1. τ-boride B₆Ni₂₀Ti₃: DFT-r2SCAN modulus of elasticity in shear 101 GPa, Young modulus 266 GPa, Poisson ratio (ν) 0.32, crystallographic density D_x 8.09 g/cm³, bulk modulus 247 GPa, elastic anisotropy (universal index) 0.00
2. SiTe₄Zr [Cmc2₁, no. 36]: r²SCAN+rVV10 incompressibility 30 GPa